Computed values

Ir_Hf in m-HfO2 (charge 0, spin 1/2, about C1 symmetry, nucleus: Hf with 7 O at 2.04 to 2.22 Å, 3.18 Å from the atom with the most spin) was studied in DD-PBE0 on HSE06 geometries (remark: hardly checked against measurements for such a metal; the isotropic part lacks core polarization), where its isotropic hyperfine coupling constant of ¹⁷⁷Hf equals 20.7 MHz and its ¹⁷⁷Hf anisotropic hyperfine parameter b (A∥ = a + 2b) equals 1.10 MHz.